Simulation summary

Cu4Ni2SiGeO10 (Cm), +2.25% uniaxial strain along [001], other dimensions held
functional: r2SCAN
remark: doubtful: two programs disagree under PBEsol
net magnetization: 0.4 Bohr magnetons per atom

VSnSe3Te (Cm)
functional: HSE06+D3(BJ)
highest spin moment of any atom: 1.831 μ_B

UIr2Si2 (I4/mmm)
functional: HSE06
remark: doubtful: it includes the strain energy of another functional's geometry
ΔEf: -1.2 eV per atom

Lu2TeS (P63/mmc)
functional: PBEsol
remark: without LO-TO splitting
maximum zone-center phonon frequency (no LO-TO splitting): 326 1/cm

Sr2CuN2O8 (C2/m)
functional: HSE06
lowest photon energy hν with α ≥ 10 μm⁻¹: 3.909 eV
reflectance (589 nm): 7.429 %
index of refraction n for 589 nm light: 1.749
extinction coefficient at 589 nm: 0.000
index of refraction n for 193 nm light: 1.749
extinction coefficient at 193 nm: 0.149

RuO4 (C2/c)
functional: HSE06+D3
computed energy gap: 3.9 eV

Hg3S2Se (P-4m2)
functional: Stillinger-Weber (force field)
B0: 62 GPa

Pd2CoNiGe2 (P-4m2)
functional: LDA
DOS near EF (about ±0.2 eV): 0.427 states/eV per atom

C10H2F2O2S2 (C2/c)
functional: r2SCAN+D3(BJ)
ρ: 1.832 g/cm³
mean nearest-neighbour distance: 1.304 Å
unit cell dimension a: 22.16 Å
unit cell dimension b: 4.999 Å
cell parameter along the c axis: 17.29 Å
conventional unit-cell parameter β: 104.1 deg

ordered Ga0.5Al0.5P0.5As0.5 (P3m1), -1.5% biaxial strain in the (0001) plane
functional: WC
hole effective mass (harmonic mean over directions): 0.202 m0
strain energy: 5.378 meV per atom
average in-plane stress (tensile positive): -2.766 GPa

LuZrInAl (P4mm)
functional: HSE06
computed energy gap: 0.0 eV

CoNi2Ge (P4/mmm)
functional: PBEsol
lowest zone-center optical phonon frequency (negative if imaginary): 172.1 1/cm

Nb8Fe (Fmmm), at 4 GPa
functional: r2SCAN
unit cell dimension a: 4.537 Å
unit cell dimension b: 9.722 Å
cell parameter along the c axis: 13.66 Å
ρ: 8.810 g/cm³
mean nearest-neighbour distance: 2.725 Å

Ta5VPtSb (Pmm2)
functional: HSE06
DOS near EF (about ±0.2 eV): 0.631 states/eV per atom
electron spin polarization in an energy window around EF: 9.82 %
highest spin moment of any atom: 1.701 μ_B

SrPb2Te2Se (Immm)
functional: PBEsol
vt (polycrystal): 1.810 km/s
θD^el: 187.9 K

HfSnPt2Se8 (P2/m), -0.75% biaxial strain in the (001) plane
functional: rev-vdW-DF2
average volume per atom: 23 A^3/atom